HSE06 + transition-state theory with r²SCAN prefactors predicts that interstitial hydrogen in amorphous indium tungsten oxide (In:W = 5:1) (remark: a learned potential made the glass; the activation energy is too high, to judge by measurements on In-Ga-Zn oxides) has a sample-to-sample σ of the diffusion activation energy E$_a$(D), charge +1, temperature range 100–400 °C of 0.23 eV.